DFT results

PBEsol predicts that the (110) surface of chalcopyrite AgGaSe2 (I-42d) (6.3 Å film) has an average nearest-neighbor distance of 2.412 Å and a geometric slab thickness excluding atomic radii of 4.985 Å.
PBE gives the (110) surface plane of MoSi2-type Ti<sub>2</sub>Pd (I4/mmm, tetragonal) (4.4 Å film) an average nearest-neighbor distance of 2.657 Å, a geometric slab thickness excluding atomic radii of 2.592 Å and a minimum distance between any two atoms of 2.645 Å.
PBEsol predicts that the (0001) surface of TaGe2 (P6222) (6.7 Å film) has an average nearest-neighbor distance of 2.657 Å, a geometric slab thickness excluding atomic radii of 4.807 Å and a minimum distance between any two atoms of 2.571 Å.
PBEsol predicts that the (100) surface plane of ordered TiGe<sub>0.5</sub>Si<sub>1.5</sub> (C2, monoclinic) (6.3 Å film) has an average nearest-neighbor distance of 2.537 Å, a geometric slab thickness excluding atomic radii of 4.425 Å and a minimum distance between any two atoms of 2.502 Å.
LDA gives the (100) surface of Fe2Ni3 (C2/m) (3.5 Å film) an average nearest-neighbor distance of 2.365 Å, a geometric slab thickness excluding atomic radii of 2.223 Å and a minimum distance between any two atoms of 2.349 Å.
PBEsol gives the (010) surface plane of ordered Cd<sub>0.6</sub>Hg<sub>0.2</sub>Zn<sub>0.2</sub>Te (Cm, monoclinic) (9.1 Å film) an average nearest-neighbor distance of 2.701 Å, a geometric slab thickness excluding atomic radii of 7.384 Å and a minimum distance between any two atoms of 2.578 Å.
PBEsol predicts that the (111) surface of L12 AuCu3 (Pm-3m) (4.3 Å film) has an average nearest-neighbor distance of 2.571 Å, a geometric slab thickness excluding atomic radii of 2.341 Å and a minimum distance between any two atoms of 2.547 Å.
PBEsol gives the (110) surface plane of tetragonal gadolinium dicarbide (5.2 Å film) (remark: not the ground state) an average nearest-neighbor distance of 1.688 Å, a geometric slab thickness excluding atomic radii of 2.667 Å and a minimum distance between any two atoms of 1.301 Å.
PBEsol gives the (11-20) surface plane of InAlPBi (R3m, rhombohedral) (8.6 Å film) an average nearest-neighbor distance of 2.493 Å, a geometric slab thickness excluding atomic radii of 7.566 Å and a minimum distance between any two atoms of 2.328 Å.
PBEsol gives the (110) surface plane of MnNi<sub>2</sub>Al (Fm-3m, cubic) (6.1 Å film) an average nearest-neighbor distance of 2.426 Å, a geometric slab thickness excluding atomic radii of 4.135 Å and a minimum distance between any two atoms of 2.371 Å.
PBE+D3(BJ) predicts that a two-dimensional (2D) nanosheet of indium monosulfide (InS) (P6<sub>3</sub>/mmc, hexagonal) (4 layers) has an average nearest-neighbor distance of 2.533 Å, a height difference Δz between the highest and lowest atoms of 29.39 Å and an average layer-to-layer distance of 8.071 Å.
r2SCAN predicts that the (010) surface plane of niobium pentoxide (Nb<sub>2</sub>O<sub>5</sub>) (Pmmn, orthorhombic) (12.9 Å film) has an average nearest-neighbor distance of 1.858 Å, a geometric slab thickness excluding atomic radii of 11.01 Å and a minimum distance between any two atoms of 1.775 Å.
PBEsol predicts that the (110) surface plane of B2 iron monoaluminide (10.3 Å film) has an average nearest-neighbor distance of 2.445 Å, a geometric slab thickness excluding atomic radii of 8.587 Å and a minimum distance between any two atoms of 2.383 Å.
PBEsol predicts that a (100) film of InSb (about 8 Å thick, with As for the outermost Sb) has an average nearest-neighbor distance of 2.927 Å, a height difference Δz between the highest and lowest atoms of 5.360 Å and a distance from a substituent to the closest unsubstituted atom of the slab of 2.838 Å.
PBE gives the (110) surface plane of IrNi<sub>2</sub>Cu (Pmmm, orthorhombic) (6.4 Å film) an average nearest-neighbor distance of 2.531 Å, a geometric slab thickness excluding atomic radii of 4.393 Å and a minimum distance between any two atoms of 2.478 Å.
PBEsol gives the (010) surface plane of titanium diarsenide (TiAs<sub>2</sub>) (Pnnm, orthorhombic) (9.8 Å film) an average nearest-neighbor distance of 2.537 Å, a geometric slab thickness excluding atomic radii of 9.047 Å and a minimum distance between any two atoms of 2.469 Å.
PBEsol gives the (0001) surface plane of Nb<sub>2</sub>WMo<sub>2</sub> (R-3m, rhombohedral) (9.2 Å film) an average nearest-neighbor distance of 2.617 Å, a geometric slab thickness excluding atomic radii of 7.703 Å and a minimum distance between any two atoms of 2.479 Å.
PBE predicts that the (010) surface plane of magnesium silicon phosphide (MgSiP<sub>2</sub>) (Pna2<sub>1</sub>, orthorhombic) (8.1 Å film) has an average nearest-neighbor distance of 2.286 Å, a geometric slab thickness excluding atomic radii of 6.912 Å and a minimum distance between any two atoms of 2.133 Å.
r2SCAN gives the (010) surface plane of ordered TaW<sub>0.5</sub>Mo<sub>0.5</sub>Si<sub>4</sub> (Cmm2, orthorhombic) (4.0 Å film) an average nearest-neighbor distance of 2.483 Å, a geometric slab thickness excluding atomic radii of 2.473 Å and a minimum distance between any two atoms of 2.433 Å.
PBEsol gives the (11-20) surface plane of ordered Mg<sub>0.5</sub>Cd<sub>0.5</sub>Se (R-3m, rhombohedral) (3.9 Å film) an average nearest-neighbor distance of 2.533 Å, a geometric slab thickness excluding atomic radii of 2.405 Å and a minimum distance between any two atoms of 2.519 Å.
PBE gives the (11-20) surface plane of ordered In<sub>0.5</sub>Ga<sub>0.5</sub>As (P3m1, trigonal) (4.2 Å film) an average nearest-neighbor distance of 2.483 Å, a geometric slab thickness excluding atomic radii of 2.804 Å and a minimum distance between any two atoms of 2.435 Å.
PBEsol predicts that the (101) surface plane of Cu<sub>2</sub>Al<sub>3</sub> (I4/mmm, tetragonal) (10.9 Å film) has an average nearest-neighbor distance of 2.532 Å, a geometric slab thickness excluding atomic radii of 9.866 Å and a minimum distance between any two atoms of 2.441 Å.
PBEsol predicts that the (110) surface plane of WNi (P4/mmm, tetragonal) (7.5 Å film) has an average nearest-neighbor distance of 2.523 Å, a geometric slab thickness excluding atomic radii of 5.498 Å and a minimum distance between any two atoms of 2.483 Å.
PBE gives the (010) surface of W2Ag (Fmmm) (4.4 Å film) an average nearest-neighbor distance of 2.598 Å, a geometric slab thickness excluding atomic radii of 2.703 Å and a minimum distance between any two atoms of 2.451 Å.